Computed values

a-SiO₂ (4.1 OH/nm²), reaction O-H* + MoO2Cl2 → O-MoO2Cl* + HCl at a full inhibitor layer of phenylphosphonic acid (bound by PhPO3H2 + OH* → PC6H6O3* + H2O; 3.4 per nm²), less one molecule per cell,, 1.45 nm² cell, gas at 10 Pa by transition-state theory on optB88-vdW//r2SCAN+rVV10 (remark: not checked against measurements; one patch of a glass that a learned potential made; the slab has a lower form; with estimated vibrations) => log10 of the net rate per site in s⁻¹, ignoring competing reactions (250 °C) -1.7, log10 of the net rate per site in s⁻¹, ignoring competing reactions (400 °C) -1.4, log10 of the net rate per site in s⁻¹, ignoring competing reactions (550 °C) -1.3
clean (110) facet of W, reaction [C4H9S]* + Hf(NMe2)4 → NMe2* + [C4H9S]Hf(NMe2)3 (Hf(NMe2)4 = tetrakis(dimethylamido)hafnium) at a full inhibitor layer of butanethiol (bound by BuSH → C4H9S* + ½ H2; 6.1 per nm²), less one molecule per cell,, 1.48 nm² cell, gas at 10 Pa by transition-state theory on optB88-vdW//r2SCAN+rVV10 (remark: not checked against measurements; from a constrained structure, not a true saddle; the final products' energy is unknown; the reference layer relaxed to a lower form; with estimated vibrations) => log10 of the net rate per site in s⁻¹, ignoring competing reactions (150 °C) -65.2, log10 of the net rate per site in s⁻¹, ignoring competing reactions (250 °C) -54.1, log10 of the net rate per site in s⁻¹, ignoring competing reactions (350 °C) -46.5
bare TiN(100), reaction [C3H7O]* + MoCl5 → Cl* + [C3H7O]MoCl4 at a full inhibitor layer of isopropanol (bound by iPrOH → C3H7O* + ½ H2; 5.0 per nm²), 1.78 nm² cell, gas at 10 Pa by transition-state theory on optB88-vdW//r2SCAN+rVV10 (remark: not checked against measurements; each molecule is taken to wait as the bound ion; from a constrained structure, not a true saddle; the adsorbed precursor is ionized, so this holds only at about one per cell; the final products' energy is unknown; with estimated vibrations) => log10 of the net rate per site in s⁻¹, ignoring competing reactions (250 °C) -18.0, log10 of the net rate per site in s⁻¹, ignoring competing reactions (400 °C) -11.6, log10 of the net rate per site in s⁻¹, ignoring competing reactions (550 °C) -9.0
clean (111) facet of Cu, reaction [C8H17S]* + RuO4 → [C8H17S]ORuO3* at a full inhibitor layer of 1-octanethiol (bound by OctSH → C8H17S* + ½ H2; 6.1 per nm²), 1.48 nm² cell, gas at 10 Pa by transition-state theory on r2SCAN+rVV10 (remark: not checked against measurements; from a constrained structure, not a true saddle; the top may be a constrained point on the way into the layer; with estimated vibrations) => log10 of the net rate per site in s⁻¹, ignoring competing reactions (150 °C) -17.1, log10 of the net rate per site in s⁻¹, ignoring competing reactions (250 °C) -13.7, log10 of the net rate per site in s⁻¹, ignoring competing reactions (350 °C) -11.4